{"compound": "reaction AlH3(N(CH3)3)* → AlH2(N(CH3)3)* + H* on Al/Ni-terminated NiAl(110) precovered with 4.3 CO per nm²", "system": "0.94 nm² cell", "method": "harmonic transition-state theory on rev-vdW-DF2", "remark": "this method missed its lab check on clean surfaces' barriers; may be too fast, as any rise to the separated fragments isn't counted", "base-10 logarithm of the forward reaction rate constant in s⁻¹ at 200 °C": 12.0, "base-10 logarithm of the forward reaction rate constant in s⁻¹ at 300 °C": 12.2, "base-10 logarithm of the forward reaction rate constant in s⁻¹ at 400 °C": 12.3, "log10 of the probability of reaction per impinging gas molecule at 300 °C, provided the layer does not block it": 0.0}
{"compound": "LaRu3Si2", "space_group": "P6/mmm", "system": "r2SCAN structure", "method": "HSE06 + Boltzmann transport with a constant mean free path", "remark": "the same calculation in r2SCAN missed its lab check; the mean Hall coefficient's sign depends on the scattering that is assumed; so anisotropic that a polycrystal's value can lie far from the mean", "initial slope dρ_H/dB of the ordinary Hall resistivity for B ∥ a at 295 K (negative if electron-like) [×10⁻¹⁰ m³/C]": 1.44, "normal Hall coefficient at 295 K in a weak magnetic field parallel to c (negative for n-type conduction) [×10⁻¹⁰ m³/C]": -15.4, "low-field ordinary Hall constant at 295 K, averaged over field directions (positive if hole-like) [×10⁻¹⁰ m³/C]": -4.18}
{"compound": "amorphous Al2O3 with a surface F density of 7.2 nm⁻²", "system": "aniline adsorbed, 1.11 nm² cell, gas at 10 Pa", "method": "transition-state theory on ωB97M-V//r2SCAN+rVV10", "remark": "not checked against measurements; includes a rearrangement of the surface; one patch of a glass that a learned potential made; the slab has a lower form", "log10(equilibrium coverage) of the molecularly adsorbed species at 250 °C, as a fraction of sites and with reactions neglected": 0.0}
{"compound": "bare (010) surface of NiSi (space group Pnma, b < a and b < c)", "system": "O atom (in Cl3OW; bonded to W, and to Si of the surface) of reacted WOCl4 (split into Cl3OW (on Ni and Si) and Cl (on Si)), coverage 0.89 per nm²", "method": "r2SCAN+rVV10", "remark": "the thin slab distorts; the surface is metastable, as it has a lower form; other products may be lower", "internuclear distance of the oxygen-tungsten bond [Å]": 1.87, "distance from adsorbate O to the bonded surface Si atom [Å]": 1.68, "vertical position with respect to the top non-H surface atom prior to adsorption [Å]": 1.5}
{"compound": "low-density amorphous structure of InGaZnO4 at 4.75 grams per cubic centimetre", "system": "Zn atom (bonded to 4 O; 3.61 Å from the defect) at an O vacancy (charge +2; the missing O was bonded to 3 In and 1 Ga; nearest metals In at 2.4 Å, In at 2.6 Å, Ga at 2.7 Å, In at 3.0 Å and Zn at 3.6 Å)", "method": "HSE06 on r2SCAN geometries", "remark": "such values missed their lab check; a learned potential made the glass; the structure isn't a minimum in HSE06; includes a lasting rearrangement of the glass; the sign means little, as η is near 1", "⁶⁷Zn quadrupolar coupling constant C_Q [MHz]": 34.4}
{"compound": "O absorbed interstitially just under the Si-terminated (111) surface of TiSi2 (C54)", "system": "axes a < b < c, 1.5 O atoms/nm², most stable site up to 2.15 Å deep", "method": "RPBE on rescaled rev-vdW-DF2 geometries", "remark": "the same calculation in rev-vdW-DF2 missed its lab check on pure metals; the clean surface is partly reconstructed", "absorption energy (O referenced to gas-phase H2O − H2, negative = exothermic) [eV]": 1.16, "energy relative to the adsorbed state O* [eV]": 1.98}
{"compound": "polar orthorhombic (Pca21) Hf0.5Zr0.5O2 with Ge on 6.25% of the cation sites", "system": "(001) film at -3% biaxial strain, one quasi-random Hf15Zr15Ge2O64 cell, uniform polarization reversal through the tetragonal structure", "method": "r²SCAN", "remark": "not checked against measurements", "polarisation switching barrier [meV per formula unit]": 71.7, "reaction energy of polarization switching, E_final − E_initial, without dopant rearrangement [meV per formula unit]": 11.8, "ferroelectric polarization P_s along c, half of the total reversal 2P_s [μC cm⁻²]": 55.7}
{"compound": "gaseous SiF3(NCO)", "system": "name: trifluoro(isocyanato)silane", "method": "CCSD(T)//ωB97X-D3(BJ)", "remark": "not checked against measurements", "vertical ionisation energy (VIE) [eV]": 12.51, "adiabatic IE [eV]": 11.91, "electron affinity (adiabatic) [eV]": 0.26, "VDE of the anion [eV]": 2.04}
{"compound": "Cu2O(100) with 5.6×10¹⁴ cm⁻² bridging OH (copper native oxide model)", "system": "reaction OH* + BuPO3H2 → O2P(OH)Bu* + H2O (BuPO3H2 = butylphosphonic acid), 1.43 nm² cell, gas at 10 Pa", "method": "transition-state theory on r2SCAN+rVV10", "remark": "this method missed its lab check on sticking probabilities", "log10 of the site-normalised net rate (s⁻¹) at 150 °C, parallel reactions not considered": 4.3, "log10 of the site-normalised net rate (s⁻¹) at 250 °C, parallel reactions not considered": 4.3, "log10 of the site-normalised net rate (s⁻¹) at 350 °C, parallel reactions not considered": 4.2, "log10 of the site-normalised net rate (s⁻¹) at 450 °C, parallel reactions not considered": 4.1}
{"compound": "hydroxylated monoclinic HfO2(-111), with 2.3 terminal OH and 2.3 bridging OH per nm²", "system": "reaction O-H* + AlMe2Cl → O-AlMeCl* + CH4 (first ligand exchange), 1.31 nm² cell", "method": "r2SCAN+rVV10", "pre-reaction HOMO level of the slab relative to E_vac [eV]": -7.02, "position of the initial slab's lowest empty electronic state relative to E_vac [eV]": -2.18, "outward dipole moment of the cell at the transition state relative to the unreacted surface [e Å]": -0.12}
{"compound": "TiN (100), bare", "system": "reaction [C4H9O3P]H* + MoF6 → [C4H9O3P]MoF5* + HF at a full inhibitor layer of butylphosphonic acid (bound by BuPO3H2 → PC4H10O3* + ½ H2; 5.6 per nm²), 1.78 nm² cell", "method": "r2SCAN+rVV10", "remark": "not checked against measurements; from a constrained structure, not a true saddle; its electronic state is in doubt", "saddle-point energy relative to the isolated reactants [eV]": 2.70}
{"compound": "Ni3Sn4", "space_group": "C2/m", "system": "r2SCAN structure, axes b < c < a", "method": "LAK", "average Fermi velocity [×10⁵ m/s]": 6.93}
{"compound": "a-SiO2 slab with 4.1 surface OH per nm²", "system": "reaction O-[C8H11O2Si]* + MoCl5 → O-MoCl4* + [C8H11O2Si]Cl at a full inhibitor layer of trimethoxy(phenyl)silane (bound by SiPh(OMe)3 + H* → SiC8H11O2* + CH4O; 2.1 per nm²), less one molecule per cell,, 1.45 nm² cell, gas at 10 Pa", "method": "transition-state theory on rev-vdW-DF2//r2SCAN+rVV10", "remark": "not checked against measurements; one patch of a glass that a learned potential made; the reference layer relaxed to a lower form; the slab has a lower form; with estimated vibrations", "decadic logarithm of the rate coefficient in s⁻¹ for reaction out of the adsorbed state at 400 °C": -4.9}
{"compound": "the gas-phase dissociative electron attachment e⁻ + CHF2CF2CHF2 → CHF2CF2CF2⁻ + H", "system": "parent molecule: 1,1,2,2,3,3-hexafluoropropane", "method": "B2GP-PLYP-D3(BJ)//ωB97X-D3(BJ)", "remark": "not checked against measurements", "thermochemical threshold at 0 K [eV]": 2.46}
{"compound": "conversion of adsorbed Ru(C2H5)Cl3 and adsorbed hydrogen into adsorbed RuCl3 and adsorbed C2H6 on Ru(0001)", "method": "harmonic transition-state theory on optB88-vdW//rev-vdW-DF2", "remark": "the same calculation in rev-vdW-DF2 missed its lab check on barriers; only an estimate, as no saddle converged; further bonds break past the saddle", "base-10 logarithm of the per-site forward rate constant in s⁻¹ at 200 °C and unit coverages": 4.9, "base-10 logarithm of the per-site forward rate constant in s⁻¹ at 300 °C and unit coverages": 6.6, "base-10 logarithm of the per-site forward rate constant in s⁻¹ at 400 °C and unit coverages": 7.7, "lg(k_rev/s⁻¹) at 300 °C, site-normalised, unit coverages": 8.3}
{"compound": "one Sn atom on a perfect GaSe monolayer without a substrate", "system": "where it lands", "method": "r2SCAN+rVV10", "remark": "this method missed its lab check", "distance from the sheet's mid-plane [Å]": 4.97}